First-principles data

With r²SCAN+rVV10, we obtain for Ba$_2$ZrSeS$_3$ (space group #71) a second-order elastic constant C$_{44}$ of 21.6 GPa, a second-order elastic constant C$_{55}$ of 21.2 GPa and a second-order elastic constant C$_{66}$ of 21.3 GPa.